Simulation summary

rev-vdW-DF2//r²SCAN+rVV10 run on clean W(110), reaction [C4H3N]H* + MoCl5 → [C4H3N]MoCl4* + HCl at a full inhibitor layer of pyrrole (bound by pyrrole → C4H4N* + ½ H2; 4.7 per nm²), A = 1.48 nm² per cell (remark: not checked against measurements; from a constrained structure, not a true saddle) finished: saddle-point energy relative to the isolated reactants = -0.51 eV
rev-vdW-DF2//r²SCAN+rVV10 run on clean Ru(0001), reaction Hf(OtBu)4 → Hf(OtBu)3* + OtBu* (Hf(OtBu)4 = tetrakis(tert-butoxo)hafnium) at a full inhibitor layer of pyridine (bound by pyridine → pyridine*; 2.5 per nm²), less one molecule per cell,, A = 1.57 nm² per cell (remark: not checked against measurements; from a constrained structure, not a true saddle) finished: saddle-point energy relative to the isolated reactants = 0.17 eV, activation energy E_a referenced to the adsorbed state = 0.89 eV, change in transition-state energy on inhibition, inhibited minus uninhibited, most favourable site on each surface = 1.83 eV
r²SCAN+rVV10 run on non-crystalline Al2O3, reaction Al-O + NH3 → Al-NH2 + H-O of one molecule with one Al-O bond, mean from a sample of 3 typical bonds (remark: barely checked against measurements; a learned potential made the glass; probably about 0.2 eV too low, to judge by coupled cluster on molecules; the search is unsure in glasses with a metal; at some sites the attacked bond doesn't fully break; at some sites a higher saddle may lie on the way) finished: TS energy (relative to the isolated molecule and bare glass) = 2.41 eV
HSE06-D3(BJ)//r²SCAN+rVV10 run on α-cristobalite SiO2(101) with 4.9 single silanols per nm², etch step (*O)3HfF + HCl(g) → (*O)2HfClF···*OH (HCl adding across the Hf-O back bond; Hf in place of the reacting Si atom), 1.63 nm² cell (remark: r2SCAN+rVV10 missed its lab check on barriers) finished: ΔE_TS vs. isolated reactants = -0.17 eV, backward barrier = 0.51 eV
rev-vdW-DF2//r²SCAN+rVV10 run on bare (100) face of TiN, reaction [C4H9S]* + Ru(dmbd)(CO)3 → [C4H9S]Ru(dmbd)(CO)2* + CO (Ru(dmbd)(CO)3 = tricarbonyl(2,3-dimethylbutadiene)ruthenium) at a full inhibitor layer of butanethiol (bound by BuSH → C4H9S* + ½ H2; 5.6 per nm²), less one molecule per cell,, A = 1.78 nm² per cell (remark: not checked against measurements; from a constrained structure, not a true saddle; the reference layer relaxed to a lower form) finished: saddle-point energy relative to the isolated reactants = 2.62 eV
rev-vdW-DF2//r²SCAN+rVV10 run on clean Cu(111), reaction [C6H6N]* + Hf(MeCp)2Me(OMe) → Me* + [C6H6N]Hf(MeCp)2(OMe) (Hf(MeCp)2Me(OMe) = methoxo(methyl)bis(methylcyclopentadienyl)hafnium) at a full inhibitor layer of aniline (bound by aniline → C6H6N* + ½ H2; 5.4 per nm²), less one molecule per cell,, A = 1.48 nm² per cell (remark: not checked against measurements; a higher saddle may lie on the way; a surface atom is drawn up, over an unknown barrier; an inhibitor lifts off the surface, over an unknown barrier; from a constrained structure, not a true saddle) finished: saddle-point energy relative to the isolated reactants = 1.07 eV, activation energy E_a referenced to the adsorbed state = 1.62 eV
rev-vdW-DF2 on r²SCAN+rVV10 geometries run on amorphous SiBCN containing 8 atomic percent hydrogen (modeled as Si28B24N54C8H10), reaction Si-C + HF → Si-F + H-C of one molecule with one Si-C bond, for a single 1.82 Å bond selected for its low transition-state energy, attacked Si coordinated by 3 N and 1 C, leaving C by 1 B and 2 Si at 106° and 133° to that bond (remark: barely checked against measurements; the glass is a bond-switching model; other bonds change too; this glass's gap and easiest reactions may be those of defects; probably about 0.2 eV too low, to judge by coupled cluster on molecules; the attacked bond doesn't fully break; counted from a lower form of the glass) finished: TS energy (relative to the isolated molecule and bare glass) = -0.57 eV
RPBE//r²SCAN+rVV10 run on bare Mo(110), reaction WF6 → WF5* + F*, 1.12 nm² cell (remark: r2SCAN+rVV10 missed its lab check on barriers; a higher saddle may lie on the way; a lower path may exist) finished: saddle-point energy relative to the isolated reactants = -0.13 eV
rev-vdW-DF2 on r²SCAN+rVV10 geometries run on amorphous hydrogenated silicon carbide (a-SiC:H) containing 42 at.% hydrogen (Si40C44H60 model), reaction Si-Si + NH3 → Si-NH2 + H-Si of one molecule with one Si-Si bond, at a representative 2.21 Å Si–Si bond, attacked Si coordinated by 1 H, 2 C and 1 Si, leaving Si by 3 C and 1 Si at 88°, 100° and 115° to the bond (remark: barely checked against measurements; the glass is a bond-switching model; other bonds change too; probably about 0.2 eV too low, to judge by coupled cluster on molecules; the attacked bond doesn't fully break) finished: TS energy (relative to the isolated molecule and bare glass) = 2.90 eV, activation energy E_a from the lowest-energy pre-reaction state at the bond = 2.89 eV
r²SCAN+rVV10 run on amorphous TiO2 surface bearing 4.1 OH groups per nm², reaction O-[C4H12NSi]* + MoO2Cl2 → O-MoOCl2(O[C4H12NSi])* at a full inhibitor layer of bis(dimethylamino)dimethylsilane (bound by SiMe2(NMe2)2 + H* → SiC4H12N* + C2H7N; 2.0 per nm²), A = 1.46 nm² per cell (remark: not checked against measurements; one patch of a glass that a learned potential made) finished: saddle-point energy relative to the isolated reactants = -0.18 eV, activation energy E_a referenced to the adsorbed state = 1.01 eV, ΔE_rxn (separated reactants → adsorbed products) = -1.08 eV
rev-vdW-DF2 on r²SCAN+rVV10 geometries run on amorphous Si46N32C26H28 (SiCN:H, [H] = 21 at.%), reaction Si-H + NH3 → Si-NH2 + H2 of one molecule with one Si-H bond, scissile bond 1.49 Å, one site picked for a low-lying TS, Si reaction center bound to 1 H and 3 N, departing H bound to 1 Si (remark: barely checked against measurements; the glass is a bond-switching model; other bonds change too; this glass's gap and easiest reactions may be those of defects; probably about 0.2 eV too low, to judge by coupled cluster on molecules; the highest of 2 saddles) finished: TS energy (relative to the isolated molecule and bare glass) = 0.60 eV, activation energy E_a from the lowest-energy pre-reaction state at the bond = 1.05 eV
optB88-vdW//r²SCAN+rVV10 run on amorphous HfO2 surface bearing 6.7 OH groups per nm², reaction O-[C4H12NSi]* + HfCpCl3 → O-Hf(C5H5)Cl2* + [C4H12NSi]Cl (HfCpCl3 = trichloro(cyclopentadienyl)hafnium) at a full inhibitor layer of bis(dimethylamino)dimethylsilane (bound by SiMe2(NMe2)2 + H* → SiC4H12N* + C2H7N; 1.7 per nm²), less one molecule per cell,, A = 1.19 nm² per cell (remark: not checked against measurements; one patch of a glass that a learned potential made) finished: saddle-point energy relative to the isolated reactants = 0.93 eV, activation energy E_a referenced to the adsorbed state = 2.24 eV, ΔE_rxn (separated reactants → adsorbed products) = -0.67 eV, ΔE_rxn (separated reactants → separated products) = 0.30 eV
PBE0-D3(BJ) on r²SCAN+rVV10 geometries run on amorphous SiO_x (x = 1.75) in a supercell of composition Si40O70, reaction Si-O + NH3 → Si-NH2 + H-O of one molecule with one Si-O bond, for one 1.63 Å Si–O bond chosen for its low-energy transition state, attacked Si coordinated by 4 O, leaving O by 2 Si, Si–O–Si angle 140° (remark: barely checked against measurements; the glass is a bond-switching model; probably about 0.2 eV too low, to judge by coupled cluster on molecules) finished: TS energy (relative to the isolated molecule and bare glass) = 0.44 eV, activation energy E_a from the lowest-energy pre-reaction state at the bond = 1.04 eV
rev-vdW-DF2 on r²SCAN+rVV10 geometries run on H12Si108 model of a-Si:H with 10% H, reaction Si-Si + NH3 → Si-NH2 + H-Si of one molecule with one Si-Si bond, lowest value found among bonds of this type (remark: barely checked against measurements; a learned potential made the glass; some cells of the glass have a lower form; probably about 0.2 eV too low, to judge by coupled cluster on molecules; the energy may include a settling of the glass) finished: TS energy (relative to the isolated molecule and bare glass) = 0.44 eV
r²SCAN+rVV10 run on organosilica glass (SiCOH) with Si:CH3 = 3:2 (model composition Si27C18O45H54), reaction Si-O + H2O → Si-OH + H-O of one molecule with one Si-O bond, for one 1.61 Å Si–O bond chosen for its low-energy transition state, attacked Si coordinated by 4 O, leaving O by 2 Si, Si–O–Si angle 133° (remark: barely checked against measurements; the glass is a bond-switching model; probably about 0.2 eV too low, to judge by coupled cluster on molecules) finished: TS energy (relative to the isolated molecule and bare glass) = 0.89 eV, activation energy E_a from the lowest-energy pre-reaction state at the bond = 1.15 eV
r²SCAN on r²SCAN+rVV10 geometries run on non-crystalline HfSiO4, reaction Hf-O + H2O → Hf-OH + H-O of one molecule with one Hf-O bond, mean from a sample of 3 typical bonds (remark: barely checked against measurements; a learned potential made the glass; probably about 0.2 eV too low, to judge by coupled cluster on molecules; the search is unsure in glasses with a metal; many such bonds gave no path; at some sites the attacked bond doesn't fully break) finished: TS energy (relative to the isolated molecule and bare glass) = 0.52 eV
r²SCAN+rVV10 run on hydroxylated hexagonal La2O3(0001) (10.0 OH/nm²), reaction OH* + aniline → NHPh* + H2O, A = 1.20 nm² per cell (remark: this method missed its lab check on barriers; the slab has a lower form; the surface has many forms, and lower ones may exist) finished: saddle-point energy relative to the isolated reactants = -0.76 eV
rev-vdW-DF2//r²SCAN+rVV10 run on amorphous Si3N4 film surface with NH2 and NH site densities of 4.3 and 4.3 nm⁻², respectively, reaction N-H* + MoO2Br2 → N-MoO2Br* + HBr at a full inhibitor layer of acetic acid (bound by AcOH + NH2* → C2H3O2* + NH3; 4.3 per nm²), A = 1.16 nm² per cell (remark: not checked against measurements; its edge-sharing tetrahedra may be unusually reactive; one patch of a glass that a learned potential made; the slab has a lower form) finished: saddle-point energy relative to the isolated reactants = 0.70 eV, activation energy E_a referenced to the adsorbed state = 1.45 eV, change in transition-state energy on inhibition, inhibited minus uninhibited, most favourable site on each surface = 1.45 eV, ΔE_rxn (separated reactants → adsorbed products) = 0.16 eV, ΔE_rxn (separated reactants → separated products) = 0.10 eV
r²SCAN on r²SCAN+rVV10 geometries run on amorphous SiOC (9 at.% C, no H, modeled as Si42C10O64), reaction Si-O + H2O → Si-OH + H-O of one molecule with one Si-O bond, attack at Si bearing 3 O and 1 C, leaving O 2-fold coordinated by Si with a 125° bond angle, one 1.68 Å bond chosen for low TS and product energies (remark: barely checked against measurements; the glass is a bond-switching model; probably about 0.2 eV too low, to judge by coupled cluster on molecules) finished: TS energy (relative to the isolated molecule and bare glass) = -0.01 eV, activation energy E_a from the lowest-energy pre-reaction state at the bond = 0.36 eV
HSE06-D3(BJ)//r²SCAN+rVV10 run on amorphous Ta2O5 surface bearing 4.7 OH groups per nm², reaction O-H* + MoO2Cl2 → O-MoO2Cl* + HCl at a full inhibitor layer of ethanol (bound by EtOH + OH* → C2H5O* + H2O; 4.7 per nm²), less one molecule per cell,, A = 1.27 nm² per cell (remark: not checked against measurements; from a constrained structure, not a true saddle; one patch of a glass that a learned potential made; the products lie above the transition state; the slab has a lower form) finished: saddle-point energy relative to the isolated reactants = -0.47 eV, change in transition-state energy on inhibition, inhibited minus uninhibited, most favourable site on each surface = 0.91 eV
r²SCAN+rVV10 run on clean Co(0001), reaction MoCl5 → MoCl4* + Cl* at a full inhibitor layer of acetic acid (bound by AcOH → C2H3O2* + ½ H2; 6.8 per nm²), A = 1.47 nm² per cell (remark: not checked against measurements; from a constrained structure, not a true saddle; the inhibitors move aside, over an unknown barrier) finished: saddle-point energy relative to the isolated reactants = -0.42 eV
PBE0-D3(BJ) on r²SCAN+rVV10 geometries run on non-crystalline Si4O5N2, reaction Si-O + H2O → Si-OH + H-O of one molecule with one Si-O bond, one site picked for a low-lying TS, d(Si–O) = 1.65 Å, ∠Si–O–Si = 91°, attacked Si bound to 2 O + 2 N, leaving O to 2 Si (remark: barely checked against measurements; a learned potential made the glass; probably about 0.2 eV too low, to judge by coupled cluster on molecules; the highest of 2 saddles) finished: TS energy (relative to the isolated molecule and bare glass) = -0.01 eV, activation energy E_a from the lowest-energy pre-reaction state at the bond = 0.27 eV
PBE0-D3(BJ) on r²SCAN+rVV10 geometries run on phosphosilicate glass with one P to eight Si (modelled as Si32P4O74), reaction Si-O + NH3 → Si-NH2 + H-O of one molecule with one Si-O bond, at one 1.61 Å bond picked as typical, with the attacked Si bonded to 4 O, and the leaving O to 2 Si at an angle of 156° to the bond (remark: barely checked against measurements; the glass is a bond-switching model; probably about 0.2 eV too low, to judge by coupled cluster on molecules; the attacked bond doesn't fully break; a higher saddle may lie on the way) finished: TS energy (relative to the isolated molecule and bare glass) = 2.08 eV, activation energy E_a from the lowest-energy pre-reaction state at the bond = 2.22 eV
r²SCAN+rVV10 run on amorphous WO3 with 4.1 OH per nm² (a model of tungsten's native oxide), carrying the product of Mo(CO)6 → Mo(CO)5* + CO, reaction Mo(CO)5* + H2 → Mo(CO)4(H2)* + CO, A = 1.46 nm² per cell (remark: not checked against measurements; one patch of a glass that a learned potential made; the ligand could probably leave far faster unaided; the precursor's own reaction is doubtful; the reference surface relaxed to a lower form; the saddle may be that of another motion) finished: saddle-point energy relative to the isolated reactants = 1.21 eV